Al on Zn's site with added H near the interface of amorphous Al2O3 on amorphous InGaZn4O7, 0.1 Å into the amorphous InGaZn4O7 from interface 1 by DFT (r2SCAN) (remark: one site in one model; one charge is only metastable; the passivant doesn't stay bonded at the defect; its depth differs with its charge; the same calculation in HSE06 missed its lab check) -> (+2/+1) charge transition level above the VBM of amorphous InGaZn4O7 4.08 eV
an O vacancy with added 2 H near the interface of amorphous HfO2 on amorphous InGaZn4O7, 6.7 Å into the amorphous InGaZn4O7 from interface 1 by DFT (r2SCAN) (remark: one site in one model; one charge is only metastable; the glass itself may hold the carrier; the passivant doesn't stay bonded at the defect; includes a wider rearrangement of the stack; the same calculation in HSE06 missed its lab check) -> (+4/+2) charge transition level above the VBM of amorphous InGaZn4O7 1.56 eV